DFT results

Formula & Symmetry & Case & Functional & 4-phonon to total scattering rate ratio τ_4ph⁻¹/τ_tot⁻¹ for heat-carrying modes (phonon BTE, r2SCAN+U, 300 K) [%] & Phonon mean free path at 50% cumulative lattice thermal conductivity at 300 K (BTE, r2SCAN+U) [nm] \\
\hline
Mo2O3 (molybdenum oxide) & R-3c, no. 167 & temperature: 300, grain: 20 & r2SCAN+U & 2.1 & 103.5 \\
Cs5NiO2(O2)2 & P1 & temperature: 300 & r2SCAN+U & 12.3 & 5.3 \\
NiGeO3 & R-3 & temperature: 300, grain: 20 & r2SCAN+U & 3.0 & 72.9 \\
ZnFeOF3 & P21/m, no. 11 & temperature: 300 & r2SCAN+U & 12.1 & 7.6 \\